Calculated properties

Calculations on double-layer MoSSe with AbA BcB stacking order and Se-terminated outer surfaces (planes Se, Mo, S, S, Mo, Se) (at 8 GPa vertical pressure, sites listed from the bottom up, capitals for anions) with rev-vdW-DF2 (remark: not checked against measurements; sensitive to the choice of valence shells) yield an interlayer spacing d (between the facing atomic planes) of 2.499 Å. With optB86b-vdW, we obtain for a bilayer of GaSe-type Ga2SSe (S-Ga-Ga-Se from the bottom) on HfS2 in AbC AbbA stacking (stacking sequence read from the bottom up, capital letters denote anions, lattice-matched by strain) (remark: not checked against measurements; sensitive to the choice of valence shells) an interlayer spacing d (between the facing atomic planes) of 3.004 Å. With optB86b-vdW, we obtain for a stack of two α-In2Se3-type In2S3 quintuple layers in the AbBcA BaCcB configuration with their tetrahedrally coordinated sides at the outer surfaces (+4% equibiaxial strain, bottom-up stacking notation, uppercase anions) (remark: not checked against measurements) an interlayer spacing d (between the facing atomic planes) of 2.787 Å, an electrostatic potential difference (vacuum above minus vacuum below) of -9.2 mV, an interlayer shear phonon frequency with the layers treated as rigid of 17.8 cm⁻¹, a rigid-layer LBM frequency of 27.0 cm⁻¹ and an atom-averaged electrostatic potential of the upper layer minus that of the lower layer of -8.6 mV. With r2SCAN+rVV10, we obtain for a parallel bilayer of CdI2-type CaCl2 in AbC AbC stacking (stacking listed bottom to top, anions in uppercase) an interlayer spacing d (between the facing atomic planes) of 2.969 Å, an interlayer shear phonon frequency with the layers treated as rigid of 20.1 cm⁻¹ and a rigid-layer LBM frequency of 38.6 cm⁻¹. Calculations on AbC/AbC-stacked PtSSe over PtS2 (Se, Pt and S planes from the bottom up) (stacking sequence read from the bottom up, capital letters denote anions, lattice-matched by strain) with LDA (remark: not checked against measurements) yield an interlayer spacing d (between the facing atomic planes) of 2.352 Å, an electrostatic potential difference (vacuum above minus vacuum below) of -405.0 mV, an interlayer shear phonon frequency with the layers treated as rigid of 36.3 cm⁻¹ and a rigid-layer LBM frequency of 32.9 cm⁻¹. With r2SCAN+rVV10, we obtain for a bilayer of GaSe-type Ga2SSe (S-Ga-Ga-Se from the bottom) in AbbA CbbC stacking (stacking listed bottom to top, anions in uppercase) an interlayer spacing d (between the facing atomic planes) of 3.251 Å, an interlayer shear phonon frequency with the layers treated as rigid of 13.9 cm⁻¹ and a rigid-layer LBM frequency of 25.3 cm⁻¹. Calculations on AbC/AbC-stacked PtSSe over PtSe2 (Se, Pt and S planes from the bottom up) (stacking sequence read from the bottom up, capital letters denote anions, lattice-matched by strain) with r2SCAN+rVV10 (remark: not checked against measurements) yield an interlayer spacing d (between the facing atomic planes) of 2.973 Å, an electrostatic potential difference (vacuum above minus vacuum below) of -706.0 mV, an interlayer shear phonon frequency with the layers treated as rigid of 17.6 cm⁻¹, a rigid-layer LBM frequency of 21.5 cm⁻¹ and an electron transfer from the bottom layer to the top layer of -0.65 ×10¹² cm⁻².